- InScN₂ [P3̄m1, trigonal], Zn_In center (site 2 of 2), 1 in 9: DFT (PBE) substitution energy E_sub 1.0 eV
- Hg₂STe [R3m, rhombohedral], I_Te center, 1 in 7: PET-OMAD-S (machine-learned potential) substitution energy E_sub -0.6 eV
- AlGaN₂ [Cm, monoclinic], Zn_Ga center (site 1 of 3), 1 in 9: r²SCAN+SOC (remark: doubtful: it includes the strain energy of another functional's geometry) substitution energy E_sub 2.8 eV
- rock-salt CsF [Fm3̄m, cubic], Rb_Cs center, 1 in 16: DFT (r2SCAN) substitution energy E_sub 0.0 eV
- Ca3Ag3P2Bi [P3], Se substituting for P (next to 3 Ag and 6 Ca), 1 in 6: revPBE (remark: doubtful: it includes the strain energy of another functional's geometry) substitution energy E_sub -0.2 eV
- NbAsP [C2/m], Se substituting for P, 1 in 12: DFT (PBEsol) substitution energy E_sub 0.1 eV
- Na2LiSbO4 [P-6m2], Zn substituting for Li, under -1% of biaxial strain in the (0001) plane (on the ordered crystal's own axes), 1 in 4: DFT (PBEsol) substitution energy E_sub -0.4 eV
- Ge₃Si₃N₈ [P6̄, hexagonal], S_N center (next to 2 Ge and 1 Si), 1 in 16: DFT (PBEsol) substitution energy E_sub 3.8 eV
- HfZr2S2Se2Te2 [C2], Sb substituting for Zr (site 1 of 2), 1 in 6: r²SCAN+D3(BJ) substitution energy E_sub 4.1 eV
- TiSnS2Te2 [P3m1], Ga substituting for Sn, 1 in 4: PBE+D3(BJ) substitution energy E_sub -0.6 eV
- Sn₂GeSeTe₂ [P3m1, trigonal], Bi_Te center (6-fold site), 1 in 8: DFT (LDA) (remark: doubtful: it includes the strain energy of another functional's geometry) substitution energy E_sub 0.8 eV
- GaInNAs [I2₁2₁2₁, orthorhombic], Al_In center, 1 in 8: DFT (r2SCAN) substitution energy E_sub -1.1 eV
- IrO2 [P42/mnm], W substituting for Ir, 1 in 8: DFT (PBEsol) substitution energy E_sub -3.4 eV
- testibiopalladite (PdSbTe), Pt_Pd center, 1 in 8: DFT (PBE) substitution energy E_sub -0.2 eV
- Al₂In₃NAs₄ [Cm, monoclinic], Pb_Al center (site 2 of 2), 1 in 6: DFT (PBEsol) (remark: doubtful) substitution energy E_sub 1.7 eV
- Cr₂CoO₄ [I4₁/amd, tetragonal], Mn_Co center, 1 in 4: DFT (PBEsol) substitution energy E_sub -1.3 eV